Calculated properties

Co<sub>2</sub>CsP<sub>2</sub> (I4/mmm, no. 139) by r2SCAN => N(E) within ~0.2 eV of E<sub>F</sub> 0.459 states/eV per atom
Br<sub>2</sub>Cl<sub>2</sub>MgRb<sub>2</sub> (I4/mmm, no. 139), (100) face, 12.5 Å film by HSE06 => electron affinity (EA) 1.65 eV
Co<sub>6</sub>Fe<sub>5</sub>Si (Immm, no. 71), neutral missing Co atom (14-fold site), 24-atom cell, from the pure elements by r²SCAN+rVV10 => energy of formation 1.81 eV
AuMgSr<sub>2</sub>, slab cut parallel to the (110) plane, about 8 Å thick (on the ordered crystal's own axes) by LDA (remark: doubtful) => N(E) within ~0.2 eV of E<sub>F</sub> 0.907 states/eV per atom
Mg<sub>2</sub>S<sub>4</sub>SeZn<sub>3</sub> (I-4m2, no. 119), (100) face, 7.8 Å film by PBEsol => E<sub>surf</sub> 0.51 J/m2
Zr2Co2Sn (Cmmm), (110) surface, 3.7 Å film by r2SCAN => WF 3.39 eV
Ba<sub>2</sub>CdP<sub>2</sub> (Ibam, no. 72) by HSE06 => ΔH<sub>f</sub> -0.95 eV atom⁻¹
Ga<sub>2</sub>Hf (Cmmm, no. 65), (100) face, 7.9 Å film by r2SCAN => N(E) within ~0.2 eV of E<sub>F</sub> 0.512 states/eV per atom
Bi<sub>2</sub>InSbTe<sub>6</sub>, slab cut parallel to the (010) plane, about 10 Å thick (on the ordered crystal's own axes), with V for the outermost Sb by PBEsol => mean nearest-neighbour distance 2.966 angstrom, thickness between the outermost atoms 6.358 angstrom, shortest interatomic distance between a substituted site and the remainder of the film 2.679 angstrom
Ti2WNb2C5 (R3m), neutral C vacancy (next to 3 Nb and 3 Ti), 40-atom cell, from the pure elements by HSE06 (remark: doubtful: it includes the strain energy of another functional's geometry) => energy of formation 0.58 eV
Mo<sub>3</sub>V<sub>3</sub>W<sub>2</sub> (Immm, no. 71) by PET-OMAD-S (machine-learned potential) => lowest ω<sub>opt</sub>(Γ) (< 0 if imaginary) 101.8 1/cm
SSn (I4/m, no. 87), (110) face, 11.8 Å film by LAK => IP 5.43 eV; vs measured: SSn (Pnma): ionisation energy = 4.71 eV (single crystal, 300 K, XPS)
Ruddlesden-Popper O<sub>4</sub>Sr<sub>2</sub>Ti, Co at the Ti position, 1 in 5 by r2SCAN => cell length a 3.864 angstrom, unit cell dimension c 12.58 angstrom, average of the 6 shortest interatomic distances from the doping site 1.900 angstrom, relative change in volume per atom -1.772 %
Cs<sub>7</sub>F<sub>15</sub>Fe<sub>4</sub> (P2<sub>1</sub>/c, no. 14), Ga at the Fe position (site 1 of 2), 1 in 8 by PBE0 => theoretical HOMO-LUMO energy gap ΔE<sub>HL</sub> 1.030 eV, net spin magnetisation per cell 27 Bohr magnetons, largest single-site spin moment (m<sub>max</sub>) 3.622 Bohr magnetons
pyrite-type O<sub>2</sub>Sn (Pa-3, no. 205), Zn at the Sn position, 1 in 16 by r²SCAN+rVV10 => substitution energy E<sub>sub</sub> 5.14 eV
MgCdHg2Te4 (R3m) by PET-OMat-S+D3(BJ) (machine-learned potential) (remark: without LO-TO splitting) => maximum zone-center phonon frequency (no LO-TO splitting) 261 1/cm